According to r2SCAN on HSE06 geometries, the In_Hf-N_O complex in monoclinic hafnium oxide [P2₁/c] (charge +1, spin 1/2, on the O site with 3 Hf at a mean 2.08 Å, about C1 symmetry, nucleus: Hf with 6 O at 2.05 to 2.24 Å and 1 N at 2.25 Å, 2.25 Å from the atom with the most spin) (remark: the isotropic part lacks core polarization) has an isotropic ¹⁷⁷Hf hyperfine coupling a of -18.9 MHz and an axial ¹⁷⁷Hf hyperfine coupling b (A∥ = a + 2b) of -0.92 MHz.